Within DFT (PBEsol), a neutral Ge self-interstitial in Ge3Si2 in Imm2 (30-atom cell) is found to have a calculated highest occupied to lowest unoccupied eigenvalue gap of 0.000 eV. Sn at the Bi position in BaCuBi in P63/mmc (1 in 8) was studied in hybrid DFT (HSE06), where its calculated highest occupied to lowest unoccupied eigenvalue gap equals 0.000 eV.